Computed values

| Compound | Case | Theory | Remark | Result |
|---|---|---|---|---|
| hydroxylated m-HfO2(-111) termination (per nm²: 2.3 terminal OH, 2.3 μ-OH, 2.3 H2O) | surface O atom (bonded to Hf, and to Si of the adsorbate; accepting an H bond from O; 0.3 Å below the adsorbate-free surface's top heavy atom) beside the adsorbed product of the step O-H* + SiH3(NiPr2) → O-SiH3* + HNiPr2, θ = 0.76 nm⁻² | HSE06 ΔSCF on r²SCAN+rVV10 geometries | its lab check passed, but had no case like this; the product may have lower forms | O 1s BE (vs. E_vac of the adsorbate-free surface, one-point calibration to experiment) 535.60 eV; O 1s binding energy shift relative to the substrate peak 0.87 eV |
| OH-terminated amorphous Al2O3 (7.2 OH nm⁻²) | surface O atom (bonded to Al, and to Hf of the adsorbate; level with the adsorbate-free surface's top heavy atom) beside reacted Hf(NEt2)4 (turned into C16H41HfN4 (with H from the slab, on O)), θ = 0.45 nm⁻² | r²SCAN ΔSCF on r²SCAN+rVV10 geometries | its lab check passed, but had no case like this; one small patch, and a learned potential made the glass; the surface is metastable, as it has a lower form; other products may be lower | O 1s BE (vs. E_vac of the adsorbate-free surface, one-point calibration to experiment) 534.57 eV; O 1s binding energy shift relative to the substrate peak -1.46 eV; initial-state contribution to the O 1s core-level shift relative to the substrate peak -1.04 eV; O 1s XPS shift due to final-state effects, measured from the substrate's own peak -0.42 eV |
| OH-terminated α-cristobalite SiO2(101) bearing 4.9 single Si–OH groups per square nanometer | surface O atom (bonded to H and Si, and to W of the adsorbate; donating an H bond to O; 0.1 Å below the adsorbate-free surface's top heavy atom) beside the adsorbed product of the step O-WCl4* + AlHMe2 → O-WHCl3* + AlMe2Cl (earlier: WCl5 binds at O-H and loses Cl as HCl), θ = 0.61 nm⁻² | HSE06 ΔSCF on r²SCAN+rVV10 geometries | its lab check passed, but had no case like this; the product may have lower forms | O 1s BE (vs. E_vac of the adsorbate-free surface, one-point calibration to experiment) 538.79 eV; O 1s binding energy shift relative to the substrate peak 0.84 eV |